First-principles data

Task: estimate the PBEsol result for monoclinic Cu3InFe2S6 in C2 (remark: not the ground state; doubtful).
Answer: alloy formation enthalpy from the P-4m2 parent compounds CuInS2 and CuFeS2 19.25 meV per atom